Simulation summary

MACE-MPA-0 (machine-learned potential) run on L12 Rh₃Ta, In_{Ta}, 1 out of 8 finished: substitution energy = 1.68 eV
HSE06 hybrid DFT run on Cd4Zn2Se3Te3 (P3m1), Bi substituting for Cd (site 3 of 4), 1 in 12 (remark: doubtful: it includes the strain energy of another functional's geometry) finished: substitution energy = 2.60 eV
SevenNet-l3i5 (machine-learned potential) run on chalcopyrite CuGaSe2 (I-42d), Ti substituting for Ga, 1 in 8 finished: substitution energy = -0.62 eV
PET-OMat-S (machine-learned potential) run on Cu3AsS4 (P-43m), V substituting for Cu, 1 in 12 finished: substitution energy = -1.33 eV
DFT (PBEsol) run on HgCdTe₂ (P3₁21, #152), Li_{Hg}, 1 out of 9 finished: substitution energy = -0.74 eV
HSE06 hybrid DFT run on CaBi2TiO6 (R3), Hf substituting for Bi (3-fold site), 1 in 6 (remark: doubtful: two programs disagree under PBEsol) finished: substitution energy = -5.47 eV
DFT (PBEsol) run on AlGa₂Ti₄Ge₅ (C2, #5), Hf_{Ti} (12-fold site), 1 out of 16 finished: substitution energy = -0.18 eV
HSE06 hybrid DFT run on IrLa₂Ca₂ (P2/m, #10), Pt_{Ir}, 1 out of 6 finished: substitution energy = -0.67 eV
mBEEF run on L21 AlCo₂Ta, Sr_{Ta}, 1 out of 8 (remark: doubtful: it includes the strain energy of another functional's geometry) finished: substitution energy = 4.43 eV
DFT-LDA run on CrB-type yttrium monosilicide, As_{Si}, 1 out of 16 (remark: doubtful: it includes the strain energy of another functional's geometry) finished: substitution energy = -0.56 eV
MACE-MPA-0 (machine-learned potential) run on ReMoS₃Se (Pmm2, #25), Bi_{Re} (next to 4 S and 2 Se), 1 out of 4 (remark: doubtful: it includes the strain energy of another functional's geometry) finished: substitution energy = 4.00 eV
r2SCAN meta-GGA run on Sn₂SrTe₃ (C2/m, #12), Sb_{Te} (site 1 of 2), 1 out of 15 (remark: doubtful: the cells may differ in a second way, such as a distortion that only some of them made, so their differences needn't come from the stated change) finished: substitution energy = 1.36 eV